Calculated properties

1. Li12BiSb3 in Imm2: HSE06 (remark: doubtful: it includes the strain energy of another functional's geometry) energy of mixing from Li3Bi and Li3Sb in the P63/mmc structure 0.876 meV/atom